First-principles data

1. Si₃N₄/Al₀.₂₅Ga₀.₇₅N structure with polar interfaces, N atom (bonded to 2 Al at 1.84 to 1.90 Å and 2 Ga at 1.95 to 2.00 Å; 1.8 Å from the defect's centre; 1.3 Å into the Al0.25Ga0.75N from the interface at the metal face (0001) of Al0.25Ga0.75N) at an Al dangling bond (backed by three N) (charge +1; 1.2 Å into the Al0.25Ga0.75N from the interface at the metal face (0001) of Al0.25Ga0.75N) in a stack: PBEsol ΔSCF on HSE06 geometries (remark: atoms' shifts narrowly missed their lab check; one small model of the interface) XPS binding-energy shift of N 1s from the same atom's defect-free value 0.64 eV, initial-state contribution to the N 1s core-level shift relative to the same atom without the defect 0.66 eV, contribution of final-state screening to the nitrogen 1s XPS shift compared with the same atom without the defect -0.02 eV
2. alpha-Al2O3 in R-3c, Fe on Al's site, net spin 4 μB at charge +1 and 5 μB at charge 0, in a metastable form at charge +1: HSE06 (remark: such values missed their lab check) structural relaxation energy of the q = +1 state from the atomic positions of the q = 0 state 1.07 eV, Huang–Rhys factor in charge state +1, starting from the geometry of charge state 0 15, effective vibrational energy ħΩ of the charge +1 state along the +1/0 configuration coordinate 58 meV, structural relaxation energy of the q = 0 state from the atomic positions of the q = +1 state 1.34 eV, Huang–Rhys factor in charge state 0, starting from the geometry of charge state +1 19, effective vibrational energy ħΩ of the charge 0 state along the +1/0 configuration coordinate 63 meV
3. the reaction TiCl4(g) + 5/2 SiH4(g) → TiSi2(s) + 1/2 SiCl2(g) + 7/2 H2(g) + 3 HCl(g): optB88-vdW//rev-vdW-DF2 (remark: this method missed its lab check, putting depositions too far uphill) ZPE-uncorrected reaction energy (electronic energies only) 3.25 eV, reaction free energy ΔG(T = 200 °C, pi = 1 bar for each gas) 1.19 eV, reaction free energy ΔG(T = 300 °C, pi = 1 bar for each gas) 0.79 eV, reaction free energy ΔG(T = 400 °C, pi = 1 bar for each gas) 0.39 eV
4. diffusion of the interstitial O along the Σ3 (111)[1-10] symmetric tilt grain boundary in CsCl-type RhAl: RPBE (remark: not checked against measurements) diffusion barrier along [11̄0] 0.38 eV, diffusion barrier along [112̄] 0.38 eV, excess migration barrier over bulk for the easiest direction 0.01 eV, migration barrier in the easiest direction minus the bulk's, plus the segregation energy -1.13 eV
5. hafnium metal in P6₃/mmc, #194, substitutional Fe solute on the Hf site at the (0001) deformation fault (I2): r²SCAN m_Fe at the fault-plane nearest site 3.05 Bohr magnetons, local magnetic moment on Fe in the bulk-like region away from the fault 3.14 Bohr magnetons
6. freestanding (101)-oriented tetragonal HfO₂ (P42/nmc) thin film with a thickness of 6 cation layers, indexed on a 3.6 × 3.6 × 5.2 Å cell, bare, doped with 2 In for Hf and 1 O vacancy per 45 Å² cell, dopants in the second cation layer: one-shot HSE06 on r2SCAN+rVV10 orbitals and geometries (remark: not checked against measurements; the doped film is only metastable) solution energy (taking up bixbyite In2O3 and giving off monoclinic HfO2) 0.067 eV per In
7. gas-phase reaction Sn(NH2)3(NMe2) → Sn(NH2)3 + NMe2: r2SCAN-D4//PBE0-D3(BJ) (remark: not checked against measurements) BDE_298 205.9 kJ mol⁻¹
8. Pca2_1 HfO₂ (101) slab in vacuum (8 cation layers), polar axis c, bare: one-shot HSE06 on r2SCAN+rVV10 orbitals and geometries (remark: not checked against measurements; it may have no barrier to the lower form; only metastable; the k-mesh can miss a band edge) IE (positive polar face) 4.89 eV, E_vac − E_VBM at the negative polar surface 7.52 eV, electron affinity (positive polarization face) 1.60 eV, electron affinity χ of the negatively poled surface 4.23 eV, theoretical bandgap (counting any surface states) 3.29 eV
9. the gas-phase dissociative electron attachment e⁻ + HfF2(NMe2) → HfF2⁻ + NMe2: B2GP-PLYP-D3(BJ)//ωB97X-D3(BJ) (remark: not checked against measurements) thermochemical threshold at 0 K 3.19 eV
10. Mo6/Co(0001), lowest form found, unreacted with the surface: r2SCAN+rVV10 (remark: this method missed its lab check; a larger cell may hold a lower, longer shape; rests on an intact structure that is metastable against reacting with the surface) per-atom dissociation energy of the supported cluster into isolated adatoms 1.21 eV, reaction energy for cluster(N) → cluster(N−1) + isolated adatom, all adsorbed 1.90 eV, formation energy per atom with respect to bulk metal 1.39 eV, binding energy per atom relative to free atoms (positive = bound) 4.59 eV, reaction energy for dissociation into adsorbed fragments of 4 and 2 atoms 1.43 eV, reaction energy for dissociation into adsorbed fragments of 3 and 3 atoms 1.60 eV
11. In-Zn-O in the amorphous phase (In:Zn at. ratio 1:1), O atom (bonded to 2 In and 2 Zn; 2.79 Å from the defect) at an O vacancy holding two H (charge +2; as one H on metal and a hydroxyl; the missing O was bonded to 2 In and 1 Zn; nearest metals Zn at 1.9 Å, In at 2.0 Å, In at 2.3 Å, In at 3.2 Å and In at 3.4 Å): r²SCAN (remark: such values missed their lab check; a learned potential made the glass; the sign means little, as η is near 1) ¹⁷O quadrupolar coupling constant C_Q -2.59 MHz, EFG asymmetry parameter η 0.98
12. pristine (0001) facet of Ru, ordered monolayer of the carboxylic acid C13H23F3O2 (R-COOH → RCOO* + ½ H2, R = 12,12,12-trifluorododecyl), 3.17 molecules per nm², 1 per cell: rev-vdW-DF2 (remark: this kind of calculation missed its lab check) film thickness from the topmost atom of the uncoated substrate to the topmost atom of the monolayer, ignoring hydrogen 12.9 Å
13. low-density a-InGaZnO₄ model with ρ = 5.24 g·cm⁻³, Ga atom (neighbours O at 1.84, 1.85, 1.86 and 1.86 Å; nearest metal In at 3.04 Å; 1.95 Å from the defect) at an O vacancy (charge +2; the missing O was bonded to 2 In, 1 Ga and 1 Zn; nearest metals Zn at 1.9 Å, Ga at 2.0 Å, In at 2.3 Å, In at 3.1 Å and In at 3.6 Å): r²SCAN (remark: such values missed their lab check; a learned potential made the glass; includes a lasting rearrangement of the glass) nuclear quadrupole coupling constant C_Q of ⁷¹Ga 6.5 MHz, EFG asymmetry parameter η 0.85
14. one Cs atom on free-standing monolayer 1H-WSe2 with one W vacancy, where it lands from above: r2SCAN+rVV10 (remark: this method missed its lab check) height above the mid-plane of the sheet 4.46 Å
15. Rh₂Si in Pnma, #62: rev-vdW-DF2 enthalpy of formation -0.69 eV per atom
16. diamond cubic elemental silicon in Fd3̄m, #227, Geᵢ migration, path: the lowest for long-range travel, charge 0: r²SCAN (remark: a rival form or path lies close; this method missed its lab check) pressure derivative of the migration barrier, dE_m/dP 2.0 Å³, strain derivative of the migration barrier for biaxial strain in the (001) plane (tensile positive), minimum over orientations -60 meV/%, highest slope of migration energy vs. tensile biaxial strain in the (001) plane among hop orientations 40 meV/%, smallest signed change in migration barrier per unit tensile strain over all orientations, uniaxial stress along [110] -64 meV/%, maximum strain derivative of the migration barrier over orientations, uniaxial stress along [110] (tensile strain positive) 28 meV/%
17. Ga₂O₃ (amorphous), O atom (bonded to 3 Ga; 3.90 Å from the defect) at an O vacancy (charge +2; the missing O was bonded to 3 Ga; nearest metals Ga at 2.3 Å, Ga at 2.4 Å, Ga at 2.7 Å, Ga at 3.0 Å and Ga at 3.3 Å): r²SCAN (remark: not checked against measurements; a learned potential made the glass; without the cell's charged background, about 0.2 eV higher per unit of positive charge; with the core hole its sign may differ) initial-state O 1s core-level binding energy shift relative to the O average in the defect-free film -0.30 eV, defect-induced initial-state shift in the O 1s binding energy of the same atom -0.41 eV
18. diamond (carbon), complex formed by a H interstitial defect and a substitutional N impurity, charge 0, C3v symmetry: r²SCAN bond length r(H–C) in the defect centre 1.037 Å, bond length r(N–H) in the defect centre 1.296 Å, total spin moment m_spin 0 Bohr magnetons
19. gas-phase dissociative ionization e⁻ + SiPh(OMe)3 → Si(OMe)3 + Ph⁺ + 2 e⁻: B2GP-PLYP-D3(BJ)//ωB97X-D3(BJ) (remark: not checked against measurements) thermochemical threshold at 0 K 12.78 eV
20. amorphous phase of In-Ga-Zn-O with 2:1:1 cation stoichiometry, Ga atom (bonded to 4 O; 2.96 Å from the defect) at interstitial H (charge -1; as a hydroxyl; nearest metals In at 2.5 Å, In at 2.7 Å, Zn at 2.7 Å, In at 2.8 Å and Ga at 3.0 Å): LAK on r2SCAN geometries (remark: such values missed their lab check; a learned potential made the glass; metals trap two of the electrons, and in HSE06 such forms are almost never as stable as charge +1; includes a lasting rearrangement of the glass) nuclear quadrupole coupling constant C_Q of ⁷¹Ga -12.6 MHz
21. gaseous WOCl4(C2H4), name: tetrachloro(ethylene)oxotungsten: ωB97M-V without VV10//ωB97X-D3(BJ) (remark: not checked against measurements) average static electronic dipole polarizability 19.3 Å³
22. polar orthorhombic (Pca21) ZrO₂ with Y on 6.25% of the cation sites and compensating vacancies on 1.56% of the O sites, clamped to the polar phase's (111) plane at -1% biaxial strain, in its own lowest orientation, one quasi-random Zr30Y2O63 cell: r2SCAN+rVV10 (remark: not checked against measurements) pseudocubic short-axis length 5.069 Å, length of the middle pseudocubic axis 5.095 Å, longest pseudocubic lattice constant 5.254 Å
23. N-vacancy defect near the interface between Si₃N₄ and Si(111), 2.2 Å into the amorphous Si3N4 from interface 2, at a site bonded to 3 Si: HISS (remark: one site in one model; one charge is only metastable; the same calculation in HSE06 missed its lab check) thermodynamic charge-state transition energy (0/-1) from the top of the silicon valence band -0.30 eV
24. clean CoSi₂(111) with the surface stacking sequence Si/Co/Si, Si atom (in SiH3; bonded to 3 H, and to Co and Si of the surface) of reacted SiH3Cl (split into SiH3 (on Co and Si) and Cl (on Co and Si)), coverage 0.91 per nm²: r2SCAN ΔSCF on r2SCAN+rVV10 geometries (remark: not checked against measurements; other products may be lower) Si 2p3/2 binding energy shift relative to Si bonded to 3 H and Cl in gas-phase SiH₃Cl, with the work function of the adsorbate-free surface added -2.83 eV, initial-state part of the Si 2p3/2 shift (relative to Si bonded to 3 H and Cl in gaseous SiH3Cl, after adding the adsorbate-free surface's work function) 0.50 eV, final-state (screening) part of the Si 2p3/2 shift (relative to Si bonded to 3 H and Cl in gaseous SiH3Cl, after adding the adsorbate-free surface's work function) -3.33 eV
25. gaseous RuF(NH2), name: amidofluororuthenium: ωB97M-V//ωB97X-D3(BJ) (remark: spin-contaminated) N 2p character of the vertically ionized orbital 78 %, Ru 4d character of the vertically ionized orbital 18 %, rms radius of the orbital vacated by ionization without geometry relaxation 1.4 Å
26. a Si dangling bond (backed by three C) near the interface of Al2O3 on 4H-SiC(0001), 0.8 Å into the 4H-SiC from interface 1, the Si face, (0001), of 4H-SiC against Al2O3, total charge 0, reaction: Si• + HF → Si-F + H: HSE06 (remark: one path at one site in one model; a route with other bond changes is lower; not checked against measurements) forward energy barrier 1.03 eV, barrier height for the reverse reaction 0.81 eV
27. In-Ga-O in the amorphous phase (In:Ga at. ratio 1:1), O atom (bonded to 2 In and 1 Ga at 1.81 to 2.14 Å), defect-free, quenched sample 2: LAK on r2SCAN geometries (remark: such values missed their lab check; a learned potential made the glass) ¹⁷O quadrupolar coupling constant C_Q 4.94 MHz
28. the aqueous oxidation of the Si-Si bond of SiH(SiH3)2-SiH3 (a cluster model of silicon) by HOCl, 3 further explicit waters, etchant at 1 mol/L, one-step oxidation: ωB97M-V/SMD//B3LYP-D4 (remark: this method missed its lab check) ΔEel(separated reactants → reactant complex) -25.0 kJ mol⁻¹, electronic energy of the transition state relative to the separated reactants (2 Si-O bonds form, Si-Si breaks and O-Cl breaks) 49.7 kJ/mol, electronic energy of the exit-channel complex relative to the separated-reactant asymptote -445.0 kJ mol⁻¹
29. pristine β-Si₃N₄(0001), surface N atom (bonded to 2 Si, and to Hf of the adsorbate; 0.2 Å below the adsorbate-free surface's top heavy atom; one of 3 alike) beside intact adsorbed Hf(NMe2)4, coverage 0.67 per nm²: HSE06 ΔSCF on r2SCAN+rVV10 geometries (remark: its lab check passed, but had no case like this; the surface is metastable, as it has a lower form; partly dissociated, with a bond stretched by over 18%) N 1s core-electron binding energy (CEBE) from the adsorbate-free substrate's vacuum level on a scale anchored to one measured line 402.03 eV, binding energy offset of the nitrogen 1s photoemission peak from the substrate's own peak -0.63 eV
30. bare Pt(111) as against amorphous SiO₂ with 4.1 × 10¹⁴ OH/cm², initial uptake of bis(tert-butylimido)bis(dimethylamido)molybdenum with no inhibitor, precursor at 10 Pa: transition-state theory on rev-vdW-DF2//r2SCAN+rVV10 (no better than guessing on published processes) (remark: this method missed its lab check on sticking probabilities; first steps on ideal surfaces, not a film's selectivity; one patch of a glass that a learned potential made; the slab has a lower form; this approach missed its lab check on selectivity; uptake on Pt(111) may be too high; uptake on SiO2 may be too high) log10 of the Pt(111)/SiO₂ uptake rate ratio at 150 °C 0.0, log10 of the Pt(111)/SiO₂ uptake rate ratio at 250 °C 0.0, log10 of the Pt(111)/SiO₂ uptake rate ratio at 350 °C 0.0
31. OH⁻ + Fe DEA channel of gaseous Fe(OH): CCSD(T)//ωB97X-D3(BJ) (remark: not checked against measurements; a ground state's spin is unsure) thermochemical threshold at 0 K 1.69 eV
32. an extra Ga atom in phosphosilicate glass with one P to eight Si, mean over cells' lowest sites: DD-PBE0 on r2SCAN geometries (remark: not checked against measurements; the glass is a bond-switching model) trap level Et − Ev (3+/+) 3.48 eV, trap level Et − Ev (+/0) 7.46 eV